NdNi2SbO6 (C2/m); r2SCAN+U+rVV10; V/N: 13.1 Å^3/atom
Pb2ScOsO6 (R3); DFT-r2SCAN; V/N: 16.8 Å^3/atom
PbSn3Se4 (Pm-3m); r2SCAN+rVV10; V/N: 27.4 Å^3/atom
Be<sub>3</sub>P<sub>2</sub> (beryllium phosphide) (P6<sub>3</sub>mc); DFT-r2SCAN; V/N: 13.2 Å^3/atom
AuAlSi<sub>2</sub> (Imm2); DFT-r2SCAN; V/N: 19.9 Å^3/atom
Mn<sub>3</sub>SiSe<sub>5</sub> (C2/m); r2SCAN+rVV10; V/N: 21.1 Å^3/atom
Sr<sub>2</sub>PbHf<sub>6</sub>O<sub>16</sub> (R-3); DFT-HSE06; V/N: 12.7 Å^3/atom
SrLaCoSbO<sub>6</sub> (Pc); r2SCAN+U; V/N: 12.8 Å^3/atom
Ti<sub>6</sub>Cr<sub>6</sub>Ge<sub>3</sub>SiSb<sub>2</sub> (P-6); DFT-PBEsol; V/N: 14.6 Å^3/atom
Al<sub>2</sub>TiS<sub>4</sub> (Pnma); r2SCAN+rVV10; V/N: 18.4 Å^3/atom
ZnInGeN<sub>3</sub> (P2<sub>1</sub>); DFT-r2SCAN; V/N: 12.7 Å^3/atom
Sr<sub>2</sub>AlS<sub>3</sub> (Pc); DFT-r2SCAN; V/N: 27.6 Å^3/atom